{"compound": "monoclinic WP2", "system": "(1 0 0) surface plane, 3.7 Å slab", "method": "GGA-PBE", "remark": "doubtful: it includes the strain energy of another functional's geometry", "surface energy per unit area [J/m²]": 1.54}
{"compound": "tetragonal WSi2", "system": "(0 0 1) surface plane, 7.8 Å slab", "method": "WC", "remark": "doubtful: it includes the strain energy of another functional's geometry", "surface energy per unit area [J/m²]": 2.68}
{"compound": "PaC2", "space_group": "I4/mmm, #139", "system": "(0 0 1) surface plane, 15.2 Å slab", "method": "GGA-PBEsol", "surface energy per unit area [J/m²]": 1.77}
{"compound": "BaCd2P2", "space_group": "P-3m1, #164", "system": "(11-20) surface plane, 6.7 Å slab", "method": "GGA-PBEsol", "remark": "doubtful: it includes the strain energy of another functional's geometry", "surface energy per unit area [J/m²]": 0.69}
{"compound": "4H-ZnS", "space_group": "P63mc", "system": "(11-20) surface, 7.6 Å film", "method": "SevenNet-l3i5 (machine-learned potential)", "surface energy per unit area [J/m²]": 0.42}
{"compound": "PdAl2", "space_group": "Fm-3m, #225", "system": "(1 1 1) surface plane, 17.2 Å slab", "method": "PET-OMAD-S (machine-learned potential)", "surface energy per unit area [J/m²]": 1.15}
{"compound": "ZnO", "space_group": "F-43m", "system": "(110) surface, 11.3 Å film", "method": "MACE-MPA-0+D3(BJ) (machine-learned potential)", "surface energy per unit area [J/m²]": 1.26}
{"compound": "YNi2B2C", "space_group": "I4/mmm", "system": "(100) surface, 7.0 Å film", "method": "PET-MAD-S 1.6 (machine-learned potential)", "surface energy per unit area [J/m²]": 2.29}
{"compound": "ZrTiSi4", "space_group": "C2/m", "system": "(110) surface, 10.5 Å film", "method": "DFT-LDA", "remark": "doubtful: it includes the strain energy of another functional's geometry", "surface energy per unit area [J/m²]": 2.15}
{"compound": "Al2CTe", "space_group": "R3m", "system": "(11-20) surface, 5.4 Å film", "method": "GGA-PBEsol", "surface energy per unit area [J/m²]": 0.82}
{"compound": "Fe2CoPd", "space_group": "P4/mmm, #123", "system": "(1 1 0) surface plane, 5.8 Å slab", "method": "GGA-PBE", "surface energy per unit area [J/m²]": 1.98}
{"compound": "WMo2", "space_group": "I4/mmm, #139", "system": "(0 0 1) surface plane, 4.7 Å slab", "method": "DFT-LDA", "remark": "doubtful: it includes the strain energy of another functional's geometry", "surface energy per unit area [J/m²]": 3.92}
{"compound": "defect stannite ZnIn2Se4", "space_group": "I-42m", "system": "(101) surface, 10.2 Å film", "method": "PET-MAD-S 1.6+D3(BJ) (machine-learned potential)", "surface energy per unit area [J/m²]": 0.65}
{"compound": "ScZrGa2Ge2", "space_group": "Amm2", "system": "(010) surface, 5.8 Å film", "method": "PET-OMAD-S (machine-learned potential)", "surface energy per unit area [J/m²]": 1.36}
{"compound": "W2CoB2", "space_group": "Immm, #71", "system": "(1 0 0) surface plane, 4.7 Å slab", "method": "PET-OMat-S (machine-learned potential)", "surface energy per unit area [J/m²]": 3.99}
{"compound": "EuGe2-type CaSi2", "system": "(11-20) surface plane, 11.6 Å slab", "method": "DFT-LDA", "remark": "doubtful: it includes the strain energy of another functional's geometry", "surface energy per unit area [J/m²]": 1.01}
{"compound": "Fe2PtPd", "space_group": "I4/mmm, #139", "system": "(1 0 0) surface plane, 5.7 Å slab", "method": "r2SCAN+rVV10", "remark": "doubtful: it includes the strain energy of another functional's geometry", "surface energy per unit area [J/m²]": 2.41}
{"compound": "Cd3SSe2", "space_group": "Imm2, #44", "system": "(0 1 0) surface plane, 12.7 Å slab", "method": "Stillinger-Weber (force field)", "surface energy per unit area [J/m²]": 0.80}
{"compound": "gamma-AlH3", "system": "(0 1 0) surface plane, 7.3 Å slab", "method": "SevenNet-0+D3(BJ) (machine-learned potential)", "remark": "doubtful: the cells may differ in a second way, such as a distortion that only some of them made, so their differences needn't come from the stated change", "surface energy per unit area [J/m²]": 0.38}
{"compound": "InBP2", "space_group": "R3m", "system": "(11-20) surface, 7.3 Å film", "method": "PBE+D3(BJ)", "remark": "doubtful: it includes the strain energy of another functional's geometry", "surface energy per unit area [J/m²]": 0.38}
{"compound": "MnP-type PdSi", "space_group": "Pnma", "system": "(001) surface, 9.1 Å film", "method": "DFT-LDA", "remark": "doubtful: it includes the strain energy of another functional's geometry", "surface energy per unit area [J/m²]": 1.90}
{"compound": "Ag2CdSn", "space_group": "P21/m, #11", "system": "(0 1 0) surface plane, 4.8 Å slab", "method": "PET-MAD-S 1.6 (machine-learned potential)", "surface energy per unit area [J/m²]": 0.64}
{"compound": "Sc4YN5", "space_group": "C2/m, #12", "system": "(1 0 0) surface plane, 9.4 Å slab", "method": "GGA-PBE", "surface energy per unit area [J/m²]": 2.76}
{"compound": "HfTiO4", "space_group": "Pmn21", "system": "(100) surface, 7.8 Å film", "method": "GGA-PBEsol", "surface energy per unit area [J/m²]": 0.54}